DFT results

Q: What does harmonic transition-state theory on rev-vdW-DF2 give for the reaction Ti(CH3)2Cp2* → Ti(CH3)2(Cp)* + (Cp)* on Si-terminated C54-TiSi2(111) (remark: this method missed its lab check on barriers; the surface itself rearranges; a much lower path may exist; DFT didn't follow the whole path)?
A: The log10 of the backward rate constant in s⁻¹ (300 °C, per site at unit coverages) is 3.1.

Task: estimate the HSE06 result for (Mg, Ge)-codoped w-AlN with Mg on 8.33% and Ge on 8.33% of cation sites (unstressed single-domain crystal, disorder represented by a single Al40Mg4Ge4N48 quasirandom cell) (remark: not checked against measurements).
Answer: elastic constant C11 384 GPa, elastic constant C12 135 GPa, elastic constant C13 105 GPa, elastic constant C33 357 GPa and elastic constant C44 115 GPa

Q: What does r2SCAN+rVV10 give for a pseudomorphic Hf film on Nb(100) (1 ML coverage)?
A: The work function is 3.50 eV, the shortest distance from the first layer to substrate Nb is 2.87 Å, the Bader charge per atom of the first layer is 0.29 e, the magnitude of the top layer's Hirshfeld spin moment per atom is 0.00 μB and the top layer's d-band centre relative to the Fermi level is 1.76 eV.

Task: estimate the r2SCAN-D4//ωB97X-D3(BJ) result for the gas-phase oxidative addition Ru(C2H5)Cp(CO) + HCl → RuH(C2H5)CpCl(CO) (remark: the same calculation in ωB97M-V missed its lab check on transition metals' reaction enthalpies; a species has a lower, rearranged form).
Answer: reaction enthalpy at 298 K -54.1 kJ/mol

Task: estimate the rev-vdW-DF2 result for SiH-covered Si-terminated CoSi2(111) (lateral cell area: 1.12 nm²) (remark: not checked against measurements).
Answer: mean formation energy per adsorbate (10.8 per nm², against SiH4(g) and H2(g)) -0.49 eV and mean formation energy per adsorbate (13.5 per nm², against SiH4(g) and H2(g)) -0.21 eV

Task: estimate the LAK on r2SCAN geometries result for a Ga atom (bonded to 4 O; 3.33 Å from the defect) at interstitial H (charge -1; as H on metal; nearest metals Zn at 1.6 Å, Ga at 1.7 Å, Zn at 3.0 Å, Zn at 3.2 Å and Ga at 3.3 Å) in amorphous-phase InGaZnO4 (remark: such values missed their lab check; a learned potential made the glass; usually not the lowest form at this charge).
Answer: quadrupole coupling C_Q of ⁷¹Ga 16.2 MHz

Task: estimate the HSE06 result for C on N's site next to interstitial O in β-Si3N4 (space group P63/m) (charge 0, spin 1/2, on the N site with 3 Si at a mean 1.74 Å, about Cs symmetry, nucleus: N with 3 Si at 1.72 to 1.74 Å, 4.01 Å from the atom with the most spin, mean of 2 alike).
Answer: principal ¹⁴N hyperfine value (smallest in size) 0.24 MHz, principal ¹⁴N hyperfine value (middle in size) 0.31 MHz, principal ¹⁴N hyperfine value (largest in size) 2.78 MHz and core-polarization part of the isotropic ¹⁴N hyperfine coupling -0.73 MHz

Q: What does r2SCAN+rVV10 give for a surface O atom (bonded to H and 3 Al; donating an H bond to O; 1.3 Å below the surface's top heavy atom; one of 5 alike) of hydroxyl-terminated alpha-Al2O3(1-102) with 4.1 terminal and 4.1 bridging OH groups per square nanometer?
A: The bond length O-H is 1.01 Å, the shortest bond length O-Al is 1.90 Å, the longest bond length O-Al is 2.06 Å and the hydrogen-bond length from H to its acceptor (donated to O) is 1.65 Å.

Q: What does HSE06 on r2SCAN geometries give for Sc on Si's site at the coherent twin boundary on (111) in CSi (space group F-43m) (rotational twin, charge state -1) (remark: not checked against measurements)?
A: The segregation energy (on the site nearest the fault plane, negative if bound, from the side of the polar fault on which the guest's energy is lower) is 0.018 eV and the segregation energy (on the lowest site near the fault, negative if bound, from the side of the polar fault on which the guest's energy is lower) is -0.137 eV.

Task: estimate the r2SCAN+rVV10 result for a free-standing (111) slab of polar orthorhombic (Pca21) ZrO2 with 10 cation layers (polar along c, added OH⁻/H⁺ ion pairs at 1 per 46 Å² cell, anion on the positive face and cation on the negative) (remark: not checked against measurements).
Answer: mean bond length of O bound to 2 cations (at the polarization's positive face) 2.03 Å, mean Bader charge of O bound to 2 cations (at the polarization's positive face) -1.28 e, mean bond length of O bound to 3 cations (at the polarization's positive face) 2.19 Å, mean Bader charge of O bound to 3 cations (at the polarization's positive face) -1.33 e, mean bond length of O bound to 4 cations (at the polarization's positive face) 2.20 Å and mean Bader charge of O bound to 4 cations (at the polarization's positive face) -1.35 e

Q: What does HSE06 give for freestanding monolayer h-BN with In substituted at the B site (remark: such sites, shapes and spins missed their lab check)?
A: The net spin moment (charge -2) is 0.0 μB, the distance from the In atom to its nearest neighbour, N (charge -2) is 2.23 Å and the Bader charge of the In atom (charge -2) is 0.51 e.

Q: What does PBEsol ΔSCF on r2SCAN+rVV10 geometries give for an O atom (bonded to O, and to Ir of the surface; one of 2 alike) of intact adsorbed O2 on uncovered (111) face of iridium (adsorption density 0.98 nm⁻²)?
A: The core-level O 1s binding energy (from the Fermi level, calibrated to one measured line) is 531.03 eV.

Task: estimate the r2SCAN result for the arsenic dangling-bond site (2 Ga + 1 In back bonds) with extra H near the interface that Al2O3 forms with the (110) surface of In0.5Ga0.5As (depth 0.6 Å in In0.5Ga0.5As from interface 1, upper In0.5Ga0.5As(110)/Al2O3 interface) (remark: one site in one model; the defect moves or rebonds away from this site; a lower structure may be missing; not checked against measurements).
Answer: binding energy (positive if bound) relative to interstitial H 8.0 Å into the In0.5Ga0.5As (Fermi level at the VBM of In0.5Ga0.5As) 0.41 eV, binding energy (positive if bound) relative to interstitial H 8.0 Å into the In0.5Ga0.5As (Fermi level at mid-gap of In0.5Ga0.5As) 0.41 eV and binding energy (positive if bound) relative to interstitial H 8.0 Å into the In0.5Ga0.5As (Fermi level at the CBM of In0.5Ga0.5As) 0.41 eV

Q: What does TASK give for a Si vacancy near the Si4O5N2/Si(001) interface (Δz = 1.8 Å into Si from interface 2, site with coordination 4 (all Si)) (remark: one site in one model; includes a wider rearrangement of the stack; not converged with the cell's size; the same calculation in HSE06 missed its lab check)?
A: The effective correlation energy U (charge +1) is 0.69 eV, the effective correlation energy U (charge 0) is 0.43 eV and the effective correlation energy U (charge -1) is 0.88 eV.

Q: What does HSE06-D3(BJ)//r2SCAN+rVV10 give for the etch step (*O)2SiF2 + HCl(g) → (*O)SiClF2 + *OH (HCl breaking the Si-O back bond; once the site has reacted with 1 HF) on hydroxylated (101) surface of α-cristobalite SiO2 with 4.9 single silanol groups nm⁻² (A = 1.63 nm² per surface cell) (remark: r2SCAN+rVV10 missed its lab check on barriers)?
A: The activation barrier (from the adsorbed state) is 1.65 eV, the transition-state energy (relative to the separated reactants) is 1.15 eV and the reverse barrier is 0.93 eV.

Q: What does DD-PBE0 on HSE06 geometries give for an Al–vacancy defect pair (Al_Si–V_O) in N2OSi2 (space group Cmc21) (charge 0, spin 1/2, about C1 symmetry, nucleus: O with 2 Si at 1.62 to 1.63 Å, 3.72 Å from the atom with the most spin, mean of 2 alike) (remark: this charge is never the stable one)?
A: The isotropic ¹⁷O hyperfine coupling a is -3.90 MHz, the axial ¹⁷O hyperfine coupling b (A∥ = a + 2b) is -0.45 MHz, the quadrupole coupling eQVzz/h of ¹⁷O is -5.45 MHz and the net spin on the atom (in its Voronoi cell) is 0.003 electrons.